WS₂/Bi₂Te₂S vdW heterojunction by r²SCAN+rVV10 -> Eb 15.5 meV/Å^2, interlayer separation 3.52 Å, dipole-induced potential step at the interface 0.0161 eV
MoSi₂N₄/MoS₂ vdW heterojunction by r²SCAN+rVV10 -> Eb 19.3 meV/Å^2, interlayer separation 3.32 Å, dipole-induced potential step at the interface -0.130 eV
Bi₂Te₃/WSe₂ vdW heterojunction by r²SCAN+rVV10 -> Eb 15.2 meV/Å^2, interlayer separation 3.60 Å, dipole-induced potential step at the interface 0.0380 eV
SnSe₂/HfNBr vdW heterojunction by r²SCAN+rVV10 -> Eb 13.0 meV/Å^2, interlayer separation 3.57 Å, dipole-induced potential step at the interface 0.0542 eV
BiTeI/Bi₂Te₃ vdW heterojunction by r²SCAN+rVV10 -> Eb 11.6 meV/Å^2, interlayer separation 3.67 Å, dipole-induced potential step at the interface -0.0207 eV
ZrSe₂/SnS₂ vdW heterojunction by r²SCAN+rVV10 -> Eb 13.0 meV/Å^2, interlayer separation 3.39 Å, dipole-induced potential step at the interface 0.0418 eV
Mg(OH)₂/SnSe vdW heterojunction by r²SCAN+rVV10 -> Eb 15.5 meV/Å^2, interlayer separation 2.49 Å, dipole-induced potential step at the interface -0.287 eV
CH/CdI₂ vdW heterojunction by r²SCAN+rVV10 -> Eb 10.9 meV/Å^2, interlayer separation 2.97 Å, dipole-induced potential step at the interface -0.00117 eV